First-principles data

Task: estimate the B3LYP-D4/C-PCM with no outer waters result for [Pd(C<sub>2</sub>O<sub>4</sub>)(H<sub>2</sub>O)<sub>2</sub>] in aqueous solution (square planar, singlet, ligand bound by 2 carboxyl O; ligand, in any protonation state: oxalate).
Answer: Pd–O_carboxyl bond distance 1.991 Å and Pd–OH2 bond length 2.082 Å